AgMg2GaTe4 in I-42m; PBEsol; average electron effective mass: 0.12 m₀
CsRb7Te4 in Pm; r2SCAN; average electron effective mass: 0.28 m₀
PbHfGe₂O₈ in P2/m; PBEsol; average electron effective mass: 0.20 m₀
MoK₂OF₅ in I4mm; r2SCAN+D3(BJ)-ATM (remark: doubtful); average electron effective mass: 6.29 m₀
CsK2Co3Se6 in C2/m; r2SCAN (remark: doubtful); average electron effective mass: 0.42 m₀
ZnHg₂Sn₂S₅ in R3m; HLE17 (remark: doubtful); average electron effective mass: 1.07 m₀
Ba2AuN in R-3m; r2SCAN; average electron effective mass: 0.26 m₀
Sr2Se5S in P1; PBEsol (remark: doubtful); average electron effective mass: 0.18 m₀
Na₂K₂CsH₅ in C2/m; LDA; average electron effective mass: 0.58 m₀
Mg₂K₂PAs in P4mm; mBEEF; average electron effective mass: 0.23 m₀
GaHg₂CuSe₂S₂ in P1; HSE06; average electron effective mass: 0.08 m₀
LuBa₂PO₆ in Fm3̄m; r2SCAN; average electron effective mass: 0.42 m₀
ZnCdMg₂S₄ in R3m; PBEsol+D3(BJ); average electron effective mass: 0.19 m₀
In₂SrP₂ in R3̄m; LDA (remark: doubtful: the gap is so narrow that the bands may be inverted); average electron effective mass: 0.05 m₀
Ba₅TeSe₄ in Immm; rev-vdW-DF2 (remark: doubtful); average electron effective mass: 0.40 m₀
Sr₂ZnAsBi in Cmc2₁; r2SCAN; average electron effective mass: 0.54 m₀
CuAgB2S4 in I-4; TASK; average electron effective mass: 0.51 m₀
SnGaAuS₄ in I4̄; r2SCAN; average electron effective mass: 0.19 m₀
Au₂BaSiSe₄ in I222; TM; average electron effective mass: 0.28 m₀
Al₃BP₃As in Pmm2; WC; average electron effective mass: 0.30 m₀
MgBa₂Te₂I₂ in I4/mmm; PBEsol; average electron effective mass: 0.36 m₀
GaGe₂P in I4̄2d; HSE06; average electron effective mass: 0.15 m₀
NbTaLu₄K₂O₁₂ in Cm; r2SCAN+D3(BJ) (remark: doubtful); average electron effective mass: 2.99 m₀
CdAuLaSb₂ in P3m1; AM05; average electron effective mass: 0.09 m₀